Compound  Symmetry  Case  Method  Work function Φ [eV]
Y5RuCu4  -  (110) film, about 7 Å thick, with Ag for the outermost Cu  r2SCAN  3.59
Ti6PtGe2  P-62m  (10-10) surface, 6.2 Å film  GAM  3.97
iridium cobalt telluride IrCo₃Te₈  C2/m  2D sheet, 2-layer slab  PBEsol  4.64
Mg-Zn-In compound MgZnIn  P-6m2  (11-20) surface plane, t_film = 9.3 Å  LDA  4.32